First-principles data

We ran DFT (PBEsol) on the (010) surface of Y6BiSe5 (C2/m) (6.1 Å film) and found that its N(E) within ~0.2 eV of E_F is 0.615 states/eV per atom.
When the (010) surface of Ni3CuSn3 (Cm) (4.0 Å film) is calculated with r2SCAN+rVV10, the N(E) within ~0.2 eV of E_F is 0.855 states/eV per atom.
We ran mBEEF on the (010) surface plane of La2AgSi (No. 11) (d_slab = 6.6 Å) and found that its N(E) within ~0.2 eV of E_F is 1.014 states/eV per atom.
When the (100) surface plane of MgMnSi (No. 129) (d_slab = 3.8 Å) is calculated with DFT (PBEsol), the N(E) within ~0.2 eV of E_F is 0.789 states/eV per atom, the spin polarization ratio near the Fermi energy is -44.54 % and the highest spin moment of any atom is 2.695 μ_B.
When the (11-20) surface plane of PdCoO2 delafossite (d_slab = 8.4 Å) is calculated with DFT (LDA), the N(E) within ~0.2 eV of E_F is 0.609 states/eV per atom, the spin polarization ratio near the Fermi energy is -27.63 % and the highest spin moment of any atom is 1.386 μ_B.
When the (10-10) surface of Mg6ZnIn2 (P-62m) (21.0 Å film) is calculated with mBEEF (remark: doubtful), the N(E) within ~0.2 eV of E_F is 0.409 states/eV per atom.
When the (100) surface plane of SrPdCuGe2 (No. 119) (d_slab = 4.3 Å) is calculated with hybrid DFT (HSE06), the N(E) within ~0.2 eV of E_F is 0.362 states/eV per atom.
When SrPtZn (No. 187) is calculated with r2SCAN+rVV10, the N(E) within ~0.2 eV of E_F is 0.342 states/eV per atom and the mean Fermi speed is 7.458 10⁵ m/s.
We ran SCAN+rVV10 on a two-dimensional structure of Hf2NbTe2 (No. 139) (1L) (remark: doubtful) and found that its N(E) within ~0.2 eV of E_F is 0.550 states/eV per atom.
We ran DFT (PBEsol) on YSc2Ir3 (P4/mmm) (remark: doubtful) and found that its N(E) within ~0.2 eV of E_F is 0.292 states/eV per atom.
We ran DFT (r2SCAN) on ZrFeSb (No. 186) and found that its N(E) within ~0.2 eV of E_F is 0.479 states/eV per atom, its spin polarization ratio near the Fermi energy is -23.15 % and its highest spin moment of any atom is 2.147 μ_B.
We ran DFT (PBEsol) on a (010) film of NiCu2Al2 (about 7 Å thick ({001} on the underlying tetragonal axes), with Sn for the outermost Al) (remark: doubtful) and found that its N(E) within ~0.2 eV of E_F is 0.455 states/eV per atom.